Compound; System; Functional; Remark; Vacuum level of the positively polarized surface relative to the negatively polarized surface [eV]
substrate-free ZrO₂ film with a thickness of 6 cation layers, cut parallel to the (001) plane of the polar Pca21 crystal; [001] polar axis, two-sided NH₃ adsorption, 1 per side per 27 Å² cell, sides defined by the as-cut polarization; HSE06 on r2SCAN+rVV10 geometries; "not checked against measurements; the film left that phase as it relaxed, and what it became depends on the search; sensitive to the arrangement of H"; 0.00
substrate-free HfO₂ film with a thickness of 5 cation layers, cut parallel to the (111) plane of the polar Pca21 crystal; polarization along c, 1 Cl⁻ adsorbed on the positive surface and 1 H⁺ on the negative surface per 45 Å² cell; LDA on r2SCAN+rVV10 geometries; "not checked against measurements; sensitive to the arrangement of H"; 1.31
substrate-free Hf₀.₅Zr₀.₅O₂ film with a thickness of 5 cation layers, cut parallel to the (111) plane of the polar Pca21 crystal; alternating hafnium and zirconium planes, polar direction c, 1 by 2 cell of area 91 Å² in which the positive face gains 3 OH⁻ and the negative face gains 3 H⁺; r2SCAN on r2SCAN+rVV10 geometries; "not checked against measurements; sensitive to the arrangement of H"; 0.79